| Compound | Space group | Method | Lowest ω_opt(Γ) (< 0 if imaginary) [1/cm] |
|---|---|---|---|
| ordered Ba0.5Sr0.5SeO3 | R-3 | HSE06 | 73.44 |